Formula	Symmetry	Case	Functional	Remark	Result
LuGeTeO6	No. 149	-	MACE-MPA-0 (machine-learned potential)	-	elastic constant C44 76.55 GPa; VRH Poisson's ratio 0.292; polycrystalline longitudinal sound velocity 5.706 km s⁻¹; polycrystalline transverse sound velocity 3.091 km s⁻¹; Debye temperature from elastic wave velocities 442.5 K
Zr4InCdC2	No. 187	-	PET-MAD-S 1.6 (machine-learned potential)	-	elastic constant C44 32.81 GPa; VRH Poisson's ratio 0.278; polycrystalline longitudinal sound velocity 5.043 km s⁻¹; polycrystalline transverse sound velocity 2.797 km s⁻¹; Debye temperature from elastic wave velocities 351.2 K
Sc2NiGa	No. 123	-	DFT (PBEsol)	doubtful: differences from other cells or methods may come from unequal k-meshes, smearings or other settings	elastic constant C44 60.72 GPa
Pb2ZnO3	No. 164	-	DFT (LDA)	doubtful: the cell is unstable against strain in DFT	elastic constant C44 58.62 GPa; VRH Poisson's ratio 0.421
CaOsCoC2	No. 119	-	PET-OMat-S (machine-learned potential)	-	elastic constant C44 15.84 GPa; VRH Poisson's ratio 0.316
Al2Mo5	No. 166	-	EAM (force field)	-	elastic constant C44 70.70 GPa; VRH Poisson's ratio 0.309; polycrystalline longitudinal sound velocity 5.837 km s⁻¹; polycrystalline transverse sound velocity 3.067 km s⁻¹; Debye temperature from elastic wave velocities 404.0 K
CdHg3Te4	I-42m	-	DFT (PBEsol)	-	elastic constant C44 20.46 GPa; VRH Poisson's ratio 0.349; polycrystalline longitudinal sound velocity 2.864 km s⁻¹; polycrystalline transverse sound velocity 1.381 km s⁻¹; Debye temperature from elastic wave velocities 142.1 K
Y4PdAu2Zn	No. 166	fixed Y4PdCu2Zn cell	MACE-MPA-0 (machine-learned potential)	-	elastic constant C44 34.65 GPa; VRH Poisson's ratio 0.328; polycrystalline longitudinal sound velocity 4.066 km s⁻¹; polycrystalline transverse sound velocity 2.058 km s⁻¹; Debye temperature from elastic wave velocities 245.6 K
Sr2Ca2Sb2S	No. 139	-	PET-OMAD-S (machine-learned potential)	-	elastic constant C44 18.93 GPa; VRH Poisson's ratio 0.234; polycrystalline longitudinal sound velocity 4.321 km s⁻¹; polycrystalline transverse sound velocity 2.547 km s⁻¹; Debye temperature from elastic wave velocities 265.0 K
Hg3ZnSTe3	No. 160	-	MACE-MPA-0 (machine-learned potential)	-	elastic constant C44 13.26 GPa; VRH Poisson's ratio 0.326; polycrystalline longitudinal sound velocity 2.935 km s⁻¹; polycrystalline transverse sound velocity 1.492 km s⁻¹; Debye temperature from elastic wave velocities 155.6 K
Rh2AuGe	No. 225	fixed Rh2CuGe cell	DFT (PBEsol)	-	elastic constant C44 37.15 GPa; VRH Poisson's ratio 0.456; polycrystalline longitudinal sound velocity 5.405 km s⁻¹; polycrystalline transverse sound velocity 1.544 km s⁻¹; Debye temperature from elastic wave velocities 222.7 K
FeCo5Mg2	No. 139	-	MACE-MPA-0 (machine-learned potential)	-	elastic constant C44 101.3 GPa; VRH Poisson's ratio 0.309; polycrystalline longitudinal sound velocity 5.562 km s⁻¹; polycrystalline transverse sound velocity 2.926 km s⁻¹; Debye temperature from elastic wave velocities 418.2 K
TaS (tantalum monosulfide)	No. 109	-	MACE-MPA-0 (machine-learned potential)	-	elastic constant C44 100.6 GPa; VRH Poisson's ratio 0.307; polycrystalline longitudinal sound velocity 6.013 km s⁻¹; polycrystalline transverse sound velocity 3.172 km s⁻¹; Debye temperature from elastic wave velocities 426.1 K
Lu2NiAl4Si2	No. 139	-	MACE-MPA-0 (machine-learned potential)	-	elastic constant C44 61.41 GPa; VRH Poisson's ratio 0.248; polycrystalline longitudinal sound velocity 5.442 km s⁻¹; polycrystalline transverse sound velocity 3.151 km s⁻¹; Debye temperature from elastic wave velocities 401.5 K
Zn2PbTe4	No. 121	-	PET-OMAD-S (machine-learned potential)	-	elastic constant C44 20.43 GPa; VRH Poisson's ratio 0.306; polycrystalline longitudinal sound velocity 2.881 km s⁻¹; polycrystalline transverse sound velocity 1.524 km s⁻¹; Debye temperature from elastic wave velocities 161.8 K
CuAlSe2 (copper aluminium diselenide)	No. 84	-	PET-OMat-S (machine-learned potential)	-	elastic constant C44 1.20 GPa; VRH Poisson's ratio 0.287; polycrystalline longitudinal sound velocity 2.259 km s⁻¹; polycrystalline transverse sound velocity 1.235 km s⁻¹; Debye temperature from elastic wave velocities 135.8 K